Computed values

Formula & Symmetry & Functional & Result \\
\hline
I1 Li1 Rb2 Te1 & P4/nmm, No. 129 & r2SCAN & calculated density 3.60 g/cm^3; energy above the lowest-energy combination of other phases 22 meV per atom; cohesive energy (E_coh) 2.74 eV atom⁻¹ \\
C1 N1 Y1 Zr1 & R3m, No. 160 & r2SCAN & calculated density 6.15 g/cm^3; cohesive energy (E_coh) 6.91 eV atom⁻¹; DOS(EF) 0.067 per eV per atom \\